Calculated properties

| Compound | Space group | Case | Functional | Result |
|---|---|---|---|---|
| Al2RuTi | #216 | - | r2SCAN | K_0 175 GPa |
| CuYS2 | #10 | - | HSE06 | calculated minimum vertical band gap 2.493 eV |
| Bi3SbO4F4 | Cm | - | HSE06+D3(BJ) | conduction-band effective mass 0.55 mₑ |
| HgGaBr4 | P-1 | at 4.5 GPa | r²SCAN+D3(BJ) | longest Hg–neighbour distance in the first coordination sphere 2.628 angstrom; volume strain ε_V -16.91 % |